Calculated properties

Crystal	Symmetry	Functional	Remark	Result
Pm-3m Ti3AlN(110) on Pm-3m HoRh(110)	-	r²SCAN+rVV10	-	work of separation 3.26 J/m²; shortest distance across 2.47 Å; contact potential -0.285 eV
Fd-3m Ge(100) covered by Pnnm CaCl2(010)	-	r²SCAN+rVV10	-	work of separation 0.404 J/m²; shortest distance across 2.58 Å; interface dipole 0.500 eV
P-62m Pd2Si(10-10)/Cmm2 V2MoO8(010) stack	-	r²SCAN+rVV10 with HSE06 band edges	this method failed a lab check: a barrier's change between two metals on one substrate	electron barrier -0.128 eV; hole barrier 2.08 eV
R-3m Bi4Se3(0001)/P63/mmc K3As(0001) stack	-	r²SCAN+rVV10 with HSE06 band edges	this method failed a lab check: a barrier's change between two metals on one substrate	electron barrier 0.408 eV; hole barrier 0.321 eV
PtSi/Si(001) stack, with P segregation	-	DFT (r2SCAN)	-	interface energy 0.615 J/m²
P63/mmc Nb4AlC3(0001)/Cmcm InPO4(112) stack	-	r²SCAN+rVV10 with HSE06 band edges	this method failed a lab check: a barrier's change between two metals on one substrate	electron barrier 0.560 eV; hole barrier 3.97 eV
R-3m NaErS2(0001) on Pnma Ca2Ge(100), fit 2	-	r²SCAN+rVV10	-	work of separation 1.09 J/m²; shortest distance across 2.69 Å; interface dipole -1.99 eV
Fm-3m LiBr(100)/Fm-3m RbF(100) interface	-	r²SCAN+rVV10 with HSE06 band edges	-	valence offset (film less substrate) 1.59 eV; conduction offset (film less substrate) -0.0174 eV
Fm-3m Al(100) covered by Pm-3m BaMoO3(100)	-	r²SCAN+rVV10	-	work of separation 2.41 J/m²; shortest distance across 1.98 Å; contact potential -1.12 eV
R-3m CuGaO2(11-20)/P63mc BeO(10-10) interface	-	r²SCAN+rVV10 with HSE06 band edges	-	valence offset (film less substrate) 3.13 eV; conduction offset (film less substrate) -4.03 eV
HfC/InP(001) stack	-	r²SCAN with HSE06 band edges	this method failed a lab check: a barrier's change between two contacts on one III–V crystal; this method failed a lab check: a barrier's change between two nitrides or other such compounds on Si or Ge	electron barrier 0.166 eV; hole barrier 1.17 eV
P21/m HfS3(001)/Cmc21 Al4CO4(110) interface	-	r²SCAN+rVV10 with HSE06 band edges	-	valence offset (film less substrate) -0.0243 eV; conduction offset (film less substrate) -3.30 eV
Fm-3m Au(100) covered by P4/mmm Ba2Nb5O9(001)	-	r²SCAN+rVV10	-	work of separation 1.67 J/m²; shortest distance across 3.54 Å; contact potential -3.03 eV
Pd4Fe3	C2/m, no. 12	DFT (r2SCAN)	-	magnetic moment 1.51 μB per atom
I4/mmm Sr4P2O(001) covered by P63/mmc C(0001), fit 3	-	r²SCAN+rVV10	this method failed a lab check: work of separation	work of separation 0.435 J/m²
P63/mmc Ti3Al(20-21) covered by Im-3m K(110)	-	r²SCAN+rVV10	-	work of separation 0.899 J/m²; shortest distance across 3.31 Å; contact potential -1.76 eV
a-ZrO2/Sr3Ru interface	-	r²SCAN with HSE06 band edges	a learned potential made the glass; doubtful	hole barrier 4.35 eV
2D heterostructure Bi2Te2Se/SnS2	-	r²SCAN+rVV10	-	binding energy 13.0 meV/Å²; spacing 3.49 Å; interface dipole -0.0909 eV
F-43m GaSb(110)/I4/mmm Bi2O2Se(103) interface	-	r²SCAN+rVV10 with HSE06 band edges	-	valence offset (film less substrate) 1.53 eV; conduction offset (film less substrate) 1.19 eV
Cmcm Pd3S(110) covered by Im-3m Na(110), fit 2	-	r²SCAN+rVV10	-	work of separation 1.69 J/m²; shortest distance across 2.66 Å; contact potential -2.01 eV
Fm-3m Cu(100) covered by I4/m Hf5Te4(110)	-	r²SCAN+rVV10	-	work of separation 1.80 J/m²; shortest distance across 2.62 Å; contact potential -1.10 eV
P-43m Cu3NbS4(110) covered by Cmcm LaRh(010)	-	r²SCAN+rVV10	-	shortest distance across 2.25 Å; interface dipole -2.65 eV
2D heterostructure SrFI/SnS	-	r²SCAN+rVV10	-	binding energy 11.9 meV/Å²; spacing 3.63 Å; interface dipole -0.174 eV
Sn(100)–In2O3(0001) (corundum structure) interface	-	r²SCAN+rVV10	this method failed a lab check: a work of adhesion's change between two substrates	work of separation 1.26 J/m²; work of adhesion (at most twice the metal's surface energy) 1.19 J/m²